ωB97M-V//ωB97X-D3(BJ) gives the formation of the loosely bound complex GaH2(OH2)⁻ and a free H atom by DEA to GaH3(OH2) in the gas phase (remark: not checked against measurements) a reaction threshold energy from thermochemistry at 0 K of 2.17 eV.
ωB97M-V//ωB97X-D3(BJ) predicts that the gas-phase ion-pair formation e⁻ + AlMe2(NH3) → AlMe(NH3)⁺ + CH3⁻ + e⁻ (remark: not checked against measurements) has a reaction threshold energy from thermochemistry at 0 K of 8.44 eV.